Computed values

MS-PBEl predicts that Ba2 Mo1 Nb1 O6 (Fm-3m, cubic) (at a pressure of 10 GPa) (remark: not the ground state; doubtful: the cell isn't fully relaxed) has a magnetization M of 0.2 μB per atom. PBEsol gives Cu5CoAl4 (P4/mmm) a magnetization M of 0.1 μB per atom. LDA gives Al1 Co1 Nb1 Ni1 (F-43m, cubic) (-1.5% (001) biaxial strain) a magnetization M of 0.0 μB per atom. PBEsol+SOC predicts that RuPtAgAl (F-43m) has a magnetization M of 0.1 μB per atom. r²SCAN gives Ti5Cr3C2N2 (C2) (remark: doubtful) a magnetization M of 0.3 μB per atom. AM05 predicts that Ba2 H1 O3 V1 (Immm, orthorhombic) has a magnetization M of 0.0 μB per atom. PBEsol gives Au1 Co1 Mn2 Sb2 (P-4m2, tetragonal) a magnetization M of 1.3 μB per atom. PBEsol predicts that Ba1 La1 Mg2 Mn1 (P4/mmm, tetragonal) (remark: doubtful) has a magnetization M of 0.3 μB per atom.